When the reaction triazole → C2H2N3* + H* (by C-H scission; triazole = 1,2,4-triazole) on bare Ru(0001) (1.01 nm² cell) is calculated with r2SCAN+rVV10, the dTS(C–H) of the bond cleaved in the reaction is 1.13 Å, the lower bound on the saddle-point imaginary frequency is 90 cm⁻¹ and the ZPE correction to ETS (reference: separated reactants) is -0.03 eV.